crystal & space group & case & functional & cubic anharmonic force as a percentage of the harmonic force at classical thermal displacements & 4ph percentage of the scattering rate of heat-carrying modes & coherences' conductivity κ_C as a percentage of total lattice thermal conductivity \\
\hline
Ba3Sr3NbO8 & R-3m & at 300 K & r2SCAN & 22 & 9 & 22 \\
Zr3Ni4Bi2Sb2 & I-42m & at 600 K & r2SCAN & 19 & 5 & 6 \\
Cs3Sr2UTe6 & C2/m & absolute temperature 300 K & r2SCAN+rVV10 & 23 & 11 & 9 \\
Ca2InAlSe5 & Cmc21 & at 300 K & r2SCAN+rVV10 & 20 & 15 & 26 \\
margarosanite (Ca2PbSi3O9) & - & absolute temperature 600 K & r2SCAN & 20 & 16 & 46 \\
Cr3BO6 & Pnma & at 300 K & r2SCAN+U & 12 & 2 & 1 \\
double perovskite LiSm2OsO6 & - & absolute temperature 600 K & r2SCAN & 22 & 13 & 26 \\
magnesium selenide & P6_3/m & absolute temperature 300 K & r2SCAN+rVV10 & 22 & 15 & 2 \\
ZnVO3 & Pnma & absolute temperature 300 K & r2SCAN+U & 17 & 7 & 17 \\
scheelite-type SrMoO4 & I41/a & at 600 K & r2SCAN & 20 & 15 & 20 \\
MgHgS2 & P3m1 & absolute temperature 300 K & r2SCAN & 27 & 29 & 3 \\
MgTiIrGa & F-43m & absolute temperature 600 K & r2SCAN & 18 & 9 & 6 \\
cobalt carbonate & Pnma & absolute temperature 600 K & r2SCAN+U & 18 & 15 & 16 \\
Gd2SiO4Te & Pbcm & absolute temperature 300 K & r2SCAN & 15 & 9 & 9 \\
CaMn2O4-type manganese(II,III) oxide & - & absolute temperature 300 K & r2SCAN+U & 15 & 10 & 14 \\
phenacite (beryllium silicate) & - & absolute temperature 300 K & r2SCAN & 12 & 2 & 1 \\